Calculated properties

Q: What does Boltzmann transport at a constant relaxation time (r2SCAN's bands fitted to HSE06's, with spin-orbit coupling) give for Ag2BaGeTe4 (I222)?
A: The Seebeck coefficient at room temperature and an electron concentration of 10²⁰ cm⁻³ in the constant relaxation time approximation is -79 μV K⁻¹, the p-type conductivity mass at room temperature and a doping level of 10²⁰ cm⁻³ is 0.40 mₑ, the S (p-type, 10²⁰ cm⁻³, 300 K, constant τ) is 69 μV K⁻¹, the best-to-worst-axis S²σ ratio at room temperature, at the electron concentration that maximises the best-axis S²σ is 1.7, the p-type power factor anisotropy at room temperature (best-axis peak over worst-axis value at the same doping) is 5.2 and the Nv*K* for electrons (n = 10²⁰ cm⁻³, T = 300 K) is 1.7.

Task: estimate the Boltzmann transport at a constant relaxation time (r2SCAN's bands fitted to HSE06's, with spin-orbit coupling) result for Li2LaScHg2Sb4 (P-3m1) (temperature: 300, bands: hse06, doping: 20).
Answer: Seebeck coefficient at room temperature and an electron concentration of 10²⁰ cm⁻³ in the constant relaxation time approximation -95 μV K⁻¹, conductivity effective mass at an electron concentration of 10²⁰ cm⁻³ and 300 K 0.33 mₑ, Nv*K* for electrons (n = 10²⁰ cm⁻³, T = 300 K) 3.4, (S²σ)_max for electron doping (CRTA, τ = 10 fs, T = 300 K) 8.3 μW/(cm K²), n-type PF_max (best axis, 300 K, τ = 10 fs) 11.4 μW/(cm K²) and best-to-worst-axis S²σ ratio at room temperature, at the electron concentration that maximises the best-axis S²σ 1.7

Q: What does Boltzmann transport at a constant relaxation time (r2SCAN's bands fitted to HSE06's, with spin-orbit coupling) give for LaScNi2Bi2 (P-4m2) (temperature: 300, bands: hse06, doping: 20)?
A: The Seebeck coefficient at room temperature and an electron concentration of 10²⁰ cm⁻³ in the constant relaxation time approximation is -199 μV K⁻¹, the conductivity effective mass at an electron concentration of 10²⁰ cm⁻³ and 300 K is 0.57 mₑ, the Nv*K* for electrons (n = 10²⁰ cm⁻³, T = 300 K) is 6.8, the (S²σ)_max for electron doping (CRTA, τ = 10 fs, T = 300 K) is 20.9 μW/(cm K²), the n-type PF_max (best axis, 300 K, τ = 10 fs) is 21.7 μW/(cm K²) and the best-to-worst-axis S²σ ratio at room temperature, at the electron concentration that maximises the best-axis S²σ is 1.1.

Q: What does a constant relaxation time in r2SCAN with spin-orbit coupling give for SbS (P-3m1) (temperature: 300, doping: 20)?
A: The Seebeck coefficient at room temperature and an electron concentration of 10²⁰ cm⁻³ in the constant relaxation time approximation is -42 μV K⁻¹ and the S (p-type, 10²⁰ cm⁻³, 300 K, constant τ) is 47 μV K⁻¹.

Q: What does Boltzmann transport at a constant relaxation time (r2SCAN's bands fitted to HSE06's, with spin-orbit coupling) give for hafnium monosulfide (I41md)?
A: The Seebeck coefficient at room temperature and an electron concentration of 10²⁰ cm⁻³ in the constant relaxation time approximation is -145 μV K⁻¹, the p-type conductivity mass at room temperature and a doping level of 10²⁰ cm⁻³ is 0.20 mₑ, the S (p-type, 10²⁰ cm⁻³, 300 K, constant τ) is 48 μV K⁻¹, the best-to-worst-axis S²σ ratio at room temperature, at the electron concentration that maximises the best-axis S²σ is 1.3, the p-type power factor anisotropy at room temperature (best-axis peak over worst-axis value at the same doping) is 3.4 and the Nv*K* for electrons (n = 10²⁰ cm⁻³, T = 300 K) is 7.1.

Task: estimate the Boltzmann transport at a constant relaxation time (r2SCAN's bands fitted to HSE06's, with spin-orbit coupling) result for Cu3ScLa2Sb4 (I-42d) (temperature: 300, bands: hse06, doping: 20).
Answer: Seebeck coefficient at room temperature and an electron concentration of 10²⁰ cm⁻³ in the constant relaxation time approximation -53 μV K⁻¹, conductivity effective mass at an electron concentration of 10²⁰ cm⁻³ and 300 K 0.38 mₑ, Nv*K* for electrons (n = 10²⁰ cm⁻³, T = 300 K) 1.0, (S²σ)_max for electron doping (CRTA, τ = 10 fs, T = 300 K) 1.8 μW/(cm K²), n-type PF_max (best axis, 300 K, τ = 10 fs) 2.3 μW/(cm K²) and best-to-worst-axis S²σ ratio at room temperature, at the electron concentration that maximises the best-axis S²σ 1.4

Q: What does Boltzmann transport at a constant relaxation time (r2SCAN's bands fitted to HSE06's, with spin-orbit coupling) give for Sn3Ge (Pmn21) (temperature: 300, bands: hse06, doping: 20)?
A: The Seebeck coefficient at room temperature and an electron concentration of 10²⁰ cm⁻³ in the constant relaxation time approximation is -30 μV K⁻¹, the conductivity effective mass at an electron concentration of 10²⁰ cm⁻³ and 300 K is 0.15 mₑ, the Nv*K* for electrons (n = 10²⁰ cm⁻³, T = 300 K) is 1.8, the S (p-type, 10²⁰ cm⁻³, 300 K, constant τ) is 37 μV K⁻¹, the p-type conductivity mass at room temperature and a doping level of 10²⁰ cm⁻³ is 0.32 mₑ and the p-type Nv*K* at room temperature and a carrier density of 10²⁰ cm⁻³ is 0.9.

Q: What does a constant relaxation time in r2SCAN with spin-orbit coupling give for Ir4Ge3Sb6Te3 (R-3) (temperature: 300, doping: 20)?
A: The Seebeck coefficient at room temperature and an electron concentration of 10²⁰ cm⁻³ in the constant relaxation time approximation is -80 μV K⁻¹ and the S (p-type, 10²⁰ cm⁻³, 300 K, constant τ) is 26 μV K⁻¹.

Q: What does Boltzmann transport at a constant relaxation time (r2SCAN's bands fitted to HSE06's, with spin-orbit coupling) give for Bi2SnCa (I-42d) (temperature: 300, bands: hse06, doping: 20)?
A: The Seebeck coefficient at room temperature and an electron concentration of 10²⁰ cm⁻³ in the constant relaxation time approximation is -114 μV K⁻¹, the conductivity effective mass at an electron concentration of 10²⁰ cm⁻³ and 300 K is 0.57 mₑ, the Nv*K* for electrons (n = 10²⁰ cm⁻³, T = 300 K) is 2.0, the (S²σ)_max for electron doping (CRTA, τ = 10 fs, T = 300 K) is 6.7 μW/(cm K²), the n-type PF_max (best axis, 300 K, τ = 10 fs) is 7.7 μW/(cm K²) and the best-to-worst-axis S²σ ratio at room temperature, at the electron concentration that maximises the best-axis S²σ is 1.4.

Task: estimate the Boltzmann transport at a constant relaxation time (r2SCAN's bands fitted to HSE06's, with spin-orbit coupling) result for cadmium diarsenide (P41212) (temperature: 300, bands: hse06, doping: 20).
Answer: Seebeck coefficient at room temperature and an electron concentration of 10²⁰ cm⁻³ in the constant relaxation time approximation -81 μV K⁻¹, conductivity effective mass at an electron concentration of 10²⁰ cm⁻³ and 300 K 0.28 mₑ, Nv*K* for electrons (n = 10²⁰ cm⁻³, T = 300 K) 3.2, (S²σ)_max for electron doping (CRTA, τ = 10 fs, T = 300 K) 3.6 μW/(cm K²), n-type PF_max (best axis, 300 K, τ = 10 fs) 3.9 μW/(cm K²) and best-to-worst-axis S²σ ratio at room temperature, at the electron concentration that maximises the best-axis S²σ 1.3